First-principles data

LaNi4B (space group P6/mmm) was studied in PBE, where its K$_{0}$ equals 142 GPa.
Within r²SCAN, Ti$_{2}$Cu$_{5}$In (space group R-3m) is found to have a K$_{0}$ of 144 GPa.
Within r²SCAN, WMoB$_{4}$ (space group P-6m2) is found to have a K$_{0}$ of 324 GPa.
HfGa$_{2}$ (space group I4$_{1}$/amd) was studied in PBE, where its K$_{0}$ equals 105 GPa.
Within r²SCAN, LuZn$_{5}$ (space group P6/mmm) is found to have a K$_{0}$ of 96 GPa.
Li$_{5}$NCl$_{2}$ (space group R-3m) was studied in r²SCAN, where its K$_{0}$ equals 40 GPa.
Within r2SCAN+rVV10, Ag2SeO4 (space group Fddd) is found to have a K$_{0}$ of 72 GPa.
SrBeSi (space group P-6m2) was studied in r²SCAN, where its K$_{0}$ equals 59 GPa.
Within r²SCAN, Sr$_{2}$TeCl$_{2}$ (space group P-3m1) is found to have a K$_{0}$ of 36 GPa.
Ca$_{4}$Gd$_{2}$Mg$_{3}$ (space group I4/mmm) was studied in PBE, where its K$_{0}$ equals 24 GPa.
FeSbO$_{4}$ (space group Cmmm) was studied in r2SCAN+U, where its K$_{0}$ equals 203 GPa.
LuRu$_{2}$CP (space group Cmcm) was studied in r²SCAN, where its K$_{0}$ equals 210 GPa.
Rb$_{3}$Cu$_{3}$Bi$_{2}$ (space group R-3m) was studied in r2SCAN+rVV10, where its K$_{0}$ equals 20 GPa.
Pr$_{2}$MgGe$_{2}$ (space group P4/mbm) was studied in PBE, where its K$_{0}$ equals 64 GPa.
Within r²SCAN, Lu$_{3}$PtAu$_{2}$In$_{3}$ (space group P-62m) is found to have a K$_{0}$ of 106 GPa.
RbAgCl$_{2}$ (space group Pa-3) was studied in r²SCAN, where its K$_{0}$ equals 10 GPa.
NaGdPt$_{6}$B$_{2}$ (space group P6/mmm) was studied in r²SCAN, where its K$_{0}$ equals 184 GPa.
Within r²SCAN, LiMoO$_{2}$ (space group P2$_{1}$/m) is found to have a K$_{0}$ of 162 GPa.
Within PBE, Li$_{6}$B$_{5}$C$_{7}$ (space group P-62m) is found to have a K$_{0}$ of 160 GPa.
Within r²SCAN, Gd$_{2}$ZnGeO$_{6}$ (space group P2$_{1}$/c) is found to have a K$_{0}$ of 184 GPa.
W$_{2}$FeNiSi$_{2}$ (space group Cmcm) (without spin polarization) was studied in r²SCAN, where its K$_{0}$ equals 298 GPa.
Within r2SCAN+rVV10, Na$_{2}$HgO$_{2}$ (space group I4/mmm) is found to have a K$_{0}$ of 54 GPa.
WHg2P2S2 (space group P3m1) was studied in r2SCAN+rVV10, where its K$_{0}$ equals 42 GPa.
BeAl$_{2}$VO$_{6}$ (space group Pna2$_{1}$) was studied in r2SCAN+U, where its K$_{0}$ equals 230 GPa.